otherwise H-covered Si(110), band of the bend of SiH bonded to Ge and two Si (2 modes per cell) at the reacting site after the step Si2H6(g) → Si2H5* + H* (at two bonded surface atoms (bare Ge and bare Ge)), 1.3 nm² cell / rev-vdW-DF2 (remark: not checked against measurements; the product may have lower forms) / IR band intensity per simulation cell (electric field along the surface normal) 2.0 km/mol
α-cristobalite SiO2(101) with 4.9 NH2 per nm², band of the Si-N stretch of NH bonded to Hf and Si (mixed with the motion of the slab's own bonds; bend of NH bonded to Hf and Si; one mode per cell) at the reacting site after the step N-H* + Hf(NEtMe)4 → N-Hf(NEtMe)3* + HNEtMe, 1.6 nm² cell / PBEsol (remark: not checked against measurements; one of several forms of this termination; the product may have lower forms; rough, from few k-points) / IR intensity per cell summed over both in-plane directions 89 km/mol
β-Si3N4(0001) with 6.0 NH2 and 6.0 NH per nm², band of the rock of NH2 bonded to Si (the higher in wavenumber of 2 such; one mode per cell) at the reacting site after the step N-H* + HfCp(NMe2)3 → N-Hf(C5H5)(NMe2)2* + HNMe2, 1.5 nm² cell / PBEsol (remark: not checked against measurements; the product may have lower forms; rough, from few k-points) / IR intensity per cell summed over both in-plane directions 99 km/mol
hydroxylated m-HfO<sub>2</sub>(-111) with 2.3 terminal and 2.3 bridging OH groups per nm², band of the skeletal bend at C bonded to Mo and O (mixed with the skeletal bend at Mo bonded to five C and O; skeletal bend at O bonded to C and Hf; the 3rd highest in wavenumber of 3 such; 4 modes per cell) at the reacting site after the step Mo(CO)6 → Mo(CO)5* + CO, 1.3 nm² cell / rev-vdW-DF2 (remark: not checked against measurements; the product may have lower forms) / IR band intensity per simulation cell (electric field along the surface normal) 1.5 km/mol
AlN(10-10) with all Al on-top sites singly occupied by NH<sub>2</sub> and all N on-top sites by H, band of the antisymmetric N-H stretch of weakly hydrogen-bonded NH2 bonded to Al (2 modes per cell) at the reacting site before the step N-H* + SiMe3(NMe2) → N-SiMe3* + HNMe2, 0.9 nm² cell / r²SCAN+rVV10 (remark: not checked against measurements) / IR band intensity per simulation cell (electric field along the surface normal) 0.7 km/mol
OH-terminated α-Al<sub>2</sub>O<sub>3</sub>(0001) with 15.3 bridging OH nm⁻², band of the rock of SiH2 bonded to Cl and O (mixed with the twist of SiH2 bonded to Cl and O; one mode per cell) at the reacting site after the step O-H* + SiH2Cl2 → O-SiH2Cl* + HCl, 1.4 nm² cell / rev-vdW-DF2 (remark: not checked against measurements; the product may have lower forms) / IR band intensity per simulation cell (electric field along the surface normal) 3.7 km/mol